Simulation summary

* brucite-type H2O2Zn, 2D sheet, 2-layer-thick film: r2SCAN+D3(BJ) ionization energy 4.00 eV
* tetragonal Bi2O2Te (I4/mmm, No. 139), (101) facet, thickness t = 11.4 Å: DFT (r2SCAN) ionization energy 4.13 eV
* tetragonal ordered Si0.5Ge0.5 (I-4m2, No. 119), (100) facet, 7.8 Å film with H-terminated surfaces: DFT (PBEsol) ionization energy 4.54 eV
* NaCl-type SnTe, (001) facet, thickness t = 12.8 Å: HSEsol (remark: doubtful: the step to a band edge, which was taken from another method's bands, may not hold here) ionization energy 4.46 eV
* rhombohedral S3Se3Sn2Ti (R3, No. 146), 2D sheet, 1 ML: hybrid DFT (HSE06) (remark: doubtful) ionization energy 6.58 eV
* rhombohedral GeLi2O6W (R-3, No. 148), (11-20) facet, thickness t = 10.1 Å: DFT (PBE) ionization energy 6.56 eV
* hexagonal BN (P-6m2, No. 187), 2D sheet, 2-layer-thick film: r2SCAN+rVV10 (remark: doubtful) ionization energy 6.09 eV
* Ge-III, (001) facet, 5.3 Å film with H-terminated surfaces: DFT (PBE) ionization energy 5.22 eV
* GeBiAsSe4, sheet: DFT (r2SCAN) (remark: doubtful) ionization energy 4.99 eV
* PtS2Se2Sn, 2D sheet: revPBE ionization energy 5.32 eV
* brucite H2MgO2 (P-3m1, No. 164), 2D sheet, 3-layer-thick film: r2SCAN+D4 ionization energy 4.75 eV
* MgZnCl4, sheet: PBEsol+D3(BJ) ionization energy 7.98 eV
* SeTe2Y2, 2D sheet: HSE03 ionization energy 6.12 eV
* A-type O3Y2, (11-20) facet, thickness t = 5.5 Å: DFT (PBE) ionization energy 3.79 eV
* Si-I, (110) facet, 5.8 Å film with H-terminated surfaces: hybrid DFT (HSE06) ionization energy 5.27 eV
* rhombohedral C2SiZr (R3m, No. 160), (11-20) facet, thickness t = 6.6 Å: DFT (PBEsol) ionization energy 3.65 eV